| formula | space group | theory | K$_R$ (300 K, r2SCAN+U) [GPa] |
|---|---|---|---|
| ReMo$_3$O$_{12}$ | P1 | r2SCAN+U, Reuss's bound at 300 K | 31.4 |